Computed values

formula & symmetry & case & theory & remark & result & expt. \\
\hline
tetragonal PdAu₄Ag₄ & I4/mmm & (1 1 0) face, 12.2 Å film & vdW-DF-cx & doubtful: it includes the strain energy of another functional's geometry & surface energy σ 1.35 J m-2 & - \\
orthorhombic Co₆Ga₅Ge & Cmmm & (0 1 0) face, 6.0 Å film & HSE03 & - & calculated band gap 0.00 eV & - \\
A-La₂O₃ & - & - & HSE06 & - & calculated direct band gap 5.404 eV & La2O3 (C-form, Ia-3): optical gap = 5.6 eV (film, onset of strong absorption, UV absorption edge) \\
monoclinic BaCa₂Ag₃O₆ & C2/m & - & r2SCAN & - & density of states within about 0.4 eV of the Fermi energy 0.154 states/eV per atom & - \\
monoclinic Mo₂SeS₃ & Pm & - & HSE06+D3 & - & V/N 18.3 Å^3/atom & - \\
triclinic Ba₂V₂O₇ & P1̄ & substitutional titanium impurity at the vanadium site (5-fold site), 1 in 8 & r2SCAN & doubtful: the cell isn't fully relaxed & net magnetic moment of the simulation cell (spin only) 1 μ_B; highest spin magnetic moment among all atomic sites 0.697 μ_B & - \\
monoclinic TiSn₄S₅Se₅ & Cm & - & HSE06+D3(BJ) & - & electron band mass 1.55 m0 & - \\
orthorhombic K₃NbSe₂Te₂ & Fmm2 & (1 1 0) face, 16.2 Å film & PBEsol & - & ionization potential (IP) 5.14 eV & - \\
rhombohedral LaZnSbS & R3̄m & - & revPBE0+SOC & - & calculated largest energy gap near the Fermi level 0.774 eV; calculated HOMO-LUMO gap 0.774 eV & - \\
Sn4SbAs2 & I-42m & Cd substituting for Sb, 1 in 5 & PBEsol & - & density of states within about 0.4 eV of the Fermi energy 0.321 states/eV per atom & - \\
rhombohedral NiAu₃As₈ & R3̄ & neutral missing gold atom, 24-atom cell, from the pure elements & SCAN+rVV10 & doubtful: it includes the strain energy of another functional's geometry & E_form 2.11 eV & - \\
monoclinic Zr₂CoGe & P2₁/m & (0 0 1) face, 13.7 Å film & r2SCAN & - & surface energy σ 1.77 J m-2 & - \\
hexagonal HfN & P6₃/mmc & substitutional chlorine impurity at the nitrogen site, 1 in 16 & HISS & - & density of states within about 0.4 eV of the Fermi energy 0.144 states/eV per atom & - \\
TaSnS4 & P21/m & - & r²SCAN+D3(BJ) & - & density of states within about 0.4 eV of the Fermi energy 0.250 states/eV per atom & - \\
Hg15BiO16 & Cm & - & r²SCAN+D3(BJ) & - & cell length a 13.55 angstrom; unit-cell edge length b 10.87 angstrom; cell parameter along the c axis 9.487 angstrom & - \\
rhombohedral Al₇P₃AsSb₃ & R3m & substitutional sulfur impurity at the phosphorus site (site 2 of 3), 1 in 9 & r2SCAN & - & cell length a 4.109 angstrom; cell parameter along the c axis 70.22 angstrom; mean dopant-site bond length (CN = 4) 2.513 angstrom; per-atom volume change ΔV/V0 -0.156 % & - \\
tetragonal KAgSe & P4/nmm & (1 0 0) face, 17.8 Å film & PBEsol+D3(BJ) & - & electron affinity χ 2.90 eV & - \\
tetragonal Ba₂SrFeO₆ & I4/m & - & r2SCAN & doubtful & V/N 14.9 Å^3/atom & - \\
monoclinic AuBiO₂ & P2₁/m & (0 1 0) face, 10.9 Å film & r²SCAN+D3(BJ) & - & surface energy σ 0.64 J m-2 & - \\
rhombohedral LiMgH₃ & R3̄ & (112̄0) face, 5.0 Å film & LAK & - & calculated band gap 3.48 eV & - \\
trigonal LaYCu₂Si₂ & P3̄m1 & - & PBEsol & - & V/N 19.3 Å^3/atom & - \\
Hf5Fe4Zn & P4/mmm & - & HSE06 & doubtful & density of states within about 0.2 eV of the Fermi energy 0.147 states/eV per atom & - \\
cubic Rb₂NaInF₆ & Fm3̄m & neutral fluorine self-interstitial, 30-atom cell & RS-DDH & - & calculated HOMO-LUMO gap 6.710 eV; net magnetic moment of the simulation cell (spin only) 1 μ_B; highest spin magnetic moment among all atomic sites 0.495 μ_B & - \\
orthorhombic Sr₂Pt₂GaAl & Ibam & (1 1 0) face, 11.4 Å film & HSE06 & - & density of states within about 0.2 eV of the Fermi energy 0.478 states/eV per atom & - \\